Computed values

substitutional Si on the C site near the SiO2/4H-SiC(1-100) interface, d = 0.2 Å from interface 2 into a-SiO2, first shell 1 O / 3 Si | DFT-HSE06 (remark: one site in one model; its depth differs with its charge; this method missed its lab check; includes rebonding) | optical transition level for charge +2 → +1 above E_V of 4H-SiC 1.46 eV | energy gained by relaxing the defect in charge state +1 from the geometry of charge state +2 1.35 eV | ΔQ = (Σ m_i ΔR_i²)^½ between charge states +2 and +1 6.1 amu^½ Å
Ga_i in Si-rich a-SiN:H with 13 at.% H, charge state 0, ground-state site in each structural model, averaged over models | DD-PBE0 on r2SCAN geometries (remark: not checked against measurements; the glass is a bond-switching model) | incorporation energy relative to an isolated Ga atom -0.73 eV
amorphous oxide with a metal composition of In:Ga:Zn = 2:3:1, O atom (bonded to 1 In and 2 Ga; 3.09 Å from the defect) at an O vacancy (charge +2; the missing O was bonded to 1 In, 1 Ga and 1 Zn; nearest metals Zn at 1.7 Å, Ga at 1.9 Å, In at 2.3 Å, Ga at 3.5 Å and Ga at 3.8 Å) | LAK on r2SCAN geometries (remark: such values missed their lab check; a learned potential made the glass) | electric quadrupole coupling constant C_Q of the O-17 nucleus 5.42 MHz
sinoite (disilicon dinitride oxide), P_{Si} defect, μ_tot(q = -1) = 0 μB, μ_tot(q = -2) = 1 μB | DFT-r2SCAN (remark: it has rearranged away from the named sites; one charge is never the lowest (negative U); such values missed their lab check) | reorganisation energy λ for q = -1, starting at the q = -2 equilibrium geometry 2.28 eV | mean number of phonons emitted (Huang–Rhys factor) on relaxing in charge state -1 from the charge -2 geometry 39 | ħΩ (charge -1, -1/-2 configuration coordinate) 55 meV | ħΩ (charge -2, -1/-2 configuration coordinate) 26 meV | emission linewidth at 0 K for hole capture by the -2 charge state 0.56 eV
interstitial Sb in amorphous La2O3, charge state 0, ground-state site in each structural model, averaged over models | DFT-r2SCAN (remark: this method missed its lab check; a learned potential made the glass) | shortest interatomic distance from Sb 2.13 Å
monoclinic hafnia, Ba_{Hf}-F_{O}, 3-fold Hf-coordinated O site, mean distance 2.08 Å, total magnetic moment 1 μB for q = -2 and 0 μB for q = -3 | HISS (remark: it has rearranged away from the named sites; one charge is never the lowest (negative U); the host also self-traps holes; such values missed their lab check) | emission linewidth at 0 K for hole capture by the -3 charge state 0.50 eV
amorphous In-Ga-Zn oxide (In:Ga:Zn = 2:1:2), O atom (bonded to 3 In; 3.48 Å from the defect) at an O vacancy holding one H (charge -1; as H on metal; the missing O was bonded to 1 In, 1 Ga and 1 Zn; nearest metals Ga at 1.5 Å, Zn at 1.9 Å, In at 2.0 Å, Zn at 3.4 Å and Zn at 3.7 Å) | DFT-r2SCAN (remark: such values missed their lab check; a learned potential made the glass; it may ionize in a larger cell; metals trap two of the electrons, and in HSE06 such forms are almost never as stable as charge +1) | electric quadrupole coupling constant C_Q of the O-17 nucleus 3.90 MHz | electric-field-gradient (EFG) asymmetry η 0.60
interfacial Ni at coincident Ru(0001)/3C-SiC(111) (Si-terminated), one impurity atom per 0.76 nm², near-coincidence match of 4:3 surface cells, in-plane rotation 30°, misfit accommodated by straining SiC 1.4% and 1.4% | DFT-r2SCAN (remark: this method missed its lab check; an idealized interface, with no sites tried inside the SiC; includes a transfer of charge that parted faces wouldn't have) | Rice-Wang change in work of separation per solute atom, solute on the SiC fracture surface (negative if embrittling) 0.33 eV | solute effect on work of separation, ΔW_sep per unit area, solute on the SiC cleavage surface 0.07 J/m^2
single Co adatom on Mo(110) with 0.25 ML Ta substituted into the top layer | r2SCAN+rVV10 (remark: not checked against measurements; functionals disagree on its spin; the added element's arrangement is assumed) | activation energy for adatom hopping along the easiest direction 0.557 eV
amorphous InGaO_x (In/Ga = 3/1), O atom (bonded to 4 In at 2.15 to 2.43 Å), defect-free, melt-quenched sample 5 | LAK on r2SCAN geometries (remark: such values missed their lab check; a learned potential made the glass) | electric quadrupole coupling constant C_Q of the O-17 nucleus -3.06 MHz
clean AlAs(001)-c(4×4)β, reaction AsH2C(CH3)3(g) → AsHC(CH3)3* + H* (dissociative adsorption) at the two atoms of one dimer (bare As and bare As), the dimer is the middle one of its block, 1.28 nm² cell | RPBE//r2SCAN+rVV10 (remark: r2SCAN+rVV10 missed its lab check on barriers; other bonds change too) | ΔE‡_rev 0.44 eV
Cd-doped AlSb (F-43m, 6.25% of Al sites substituted, 1.1×10²¹ cm⁻³), periodically arranged neutral impurities, cell dimensions from r2SCAN+rVV10 for the undoped crystal, no spin-orbit interaction | DFT-r2SCAN (remark: not checked against measurements) | carrier group velocity at the Fermi surface divided by that of the pristine host band, corrected for the array's zone folding 0.98 | unfolded-band spectral weight at k_F 73 % | projection of the band onto Cd atoms at the Fermi surface 4.6 % | site-projected band weight at the Fermi surface (replaced atom, before doping) 0.9 %
Al4Sb3As [P-43m], Ir_{Al} defect, ordered alloy | r2SCAN+rVV10 with HSE06 band edges (remark: a lower state may be missing; such peaks were too low in GaN) | PL band maximum ħω_max for radiative capture of a CBM electron in charge state +1 0.77 eV
amorphous Ga-Zn oxide (Ga:Zn = 2:1), O atom (bonded to 1 Ga and 2 Zn at 1.83 to 2.00 Å), defect-free, quenched sample 4 | LAK on r2SCAN geometries (remark: such values missed their lab check; a learned potential made the glass) | electric quadrupole coupling constant C_Q of the O-17 nucleus -3.48 MHz
aluminum antimonide [F-43m], mode I cleavage on (110), cleaved between atomic layers 2.18 Å apart, each surface terminated by both Al and Sb | r2SCAN+rVV10 on r2SCAN geometries (remark: not checked against measurements) | relaxed work of separation W_sep in the 1×1 surface cell (both surfaces combined) 1.523 J/m^2 | unrelaxed cleavage energy (total for both faces) 2.36 J/m^2 | maximum traction under rigid separation (estimated at the r2SCAN peak-traction opening) 13.4 GPa
CH3OH adsorbed on the MeCp-precovered Ir(111) surface (1.9 MeCp/nm²), surface cell area 1.61 nm² | rev-vdW-DF2 | Bader net charge Q_ads -0.07 e | change in surface work function after adsorption 0.10 eV | highest harmonic wavenumber of the adsorbate 3319 1/cm
hydrogen-terminated silicon (110) surface (one H per topmost atom) after uptake of 1.6 HCl per square nanometer, recoil ejection of Cl from the surface, kick along the outward normal to the Cl atom, which has 1 Cl-Si bond to the surface and is outermost, 1.25 nm² cell at 0 K, one trajectory after a recoil of 4.276 eV, the departing fragment being the kicked atoms with any ligands that hung on them, less any that have broken away | r2SCAN molecular dynamics | F_restore on the departing fragment, t = 10.64 fs 1.94 eV/Å | F_restore on the departing fragment, t = 23.34 fs 2.45 eV/Å | F_restore on the departing fragment, t = 38.74 fs 2.58 eV/Å | F_restore on the departing fragment, t = 69.54 fs -0.24 eV/Å | F_restore on the departing fragment, t = 98.14 fs 1.51 eV/Å | F_restore on the departing fragment, t = 159.74 fs -1.83 eV/Å
4H-SiC [P63mc], B on Si's site next to Cl on C's site, in its lowest form at each charge | DD-r2SCAN (remark: not checked against measurements) | V_rel (q = 0) 5.4 Å³ | formation energy sensitivity to equibiaxial tensile strain in the (001) plane for the defect with charge 0, ∂E_form/∂ε -193 meV/% | lowest slope of formation energy vs. tensile strain among defect orientations, uniaxial stress along [100], charge 0 -112 meV/% | maximum ∂E_form/∂ε over orientations, uniaxial tension along [100] with lateral relaxation, charge state 0 -49 meV/%
protolytic elimination of HCl from RuCl4 + N2H4 to form Ru(NH2NH)Cl3 in the gas phase | PBE0-D3(BJ)//ωB97X-D3(BJ) (remark: the same calculation in ωB97M-V missed its lab check on activation energies; the saddle lies below the separated products; a ground state's spin is unsure; spin-contaminated) | enthalpic barrier at 298 K from infinitely separated reactants along the singlet reaction path -69.7 kJ mol⁻¹
bare monoclinic ZrO2(-111), O atom (in C3H7O; bonded to C, and to Zr of the surface) of reacted Ti(OiPr)4 (split into C9H21O3Ti (on O and Zr) and C3H7O (on Zr)), coverage 0.56 per nm² | r2SCAN+rVV10 (remark: other products may be lower) | oxygen–carbon bond length 1.41 Å | adsorbate–surface O–Zr bond length 1.98 Å | height above the topmost non-hydrogen atom of the adsorbate-free surface 1.2 Å
short-circuited Pt/o-Hf0.5Zr0.5O2/Pt heterostructure (polar Pca2_1 phase, all layers (111)-oriented), 6 cation planes thick, ordered alloy, fcc Pt strained to fit the film, abrupt single-domain model, polarization counted from cubic fluorite, with 1/2 O added for each outermost cation at its top interface, polarized away from the top interface | PBEsol on r2SCAN+rVV10 geometries (remark: not checked against measurements; an electrode reconstructed; an electrode reconstructed in the reference capacitor) | top-interface n-type SBH change from its stoichiometric value 0.71 eV
β-Si3N4(0001) surface with 6.0 NH2 groups and 6.0 NH groups per nm², etch step (*N)Si(OH)3 + H2O(g) → *NH + Si(OH)4(g) (H2O breaking the last Si-N back bond, with a neighbouring group of the surface as the proton's relay; once the site has reacted with 2 H2O), 1.50 nm² surface cell | RPBE//r2SCAN+rVV10 (remark: not checked against measurements) | energy change on adsorption of the intact reactant (negative if bound) -0.27 eV | ΔE_rxn with reactants and products at infinite separation -0.89 eV | energy of reaction from infinitely separated reactants to surface-bound products prior to desorption -1.06 eV | E_des of the gaseous product 0.17 eV
Cl-covered Ge(001)-2×1, reaction Si2H6(g) + Cl* → SiH3* + SiH3Cl(g) (exchange with a surface group; the two bonds swap partners) at a surface Ge atom, 2.56 nm² surface cell | r2SCAN+rVV10 (remark: not checked against measurements) | energy of adsorption before reaction, with negative values for bound states -0.23 eV | energy of the separated products relative to the separated reactants -0.75 eV | E_rxn with the gaseous product still adsorbed, relative to the separated reactants -0.88 eV | energy required to desorb the gaseous product 0.13 eV
bare NiAl(110), ordered monolayer of the thiol C6H5F9S (R-SH → RS* + ½ H2, R = 1H,1H,2H,2H-perfluorohexyl), 3.46 molecules per nm², 2 per cell | r2SCAN+rVV10 on rev-vdW-DF2 geometries (remark: this kind of calculation missed its lab check; such changes were mostly too negative) | work-function modification Δϕ due to the coating -0.04 eV